First-principles data

r2SCAN meta-GGA run on Hf₂TiN (Immm) finished: redness minus yellowness (a* − b*) = -8.4
Boltzmann equation in the hybrid HSE06 run on GdVO4 (I41/amd) finished: relative coherence contribution to the lattice thermal conductivity at 300 K (BTE, HSE06) = 4.96 %, mean phonon Γ/ω (HSE06, 300 K) = 1.9 %